Simulation summary

- Li5MnPt6 (Immm, no. 71), no spin: DFT (r2SCAN) (remark: doubtful: it includes the strain energy of another functional's geometry) total energy relative to the ferromagnetically initialized calculation 2127 meV per Mn atom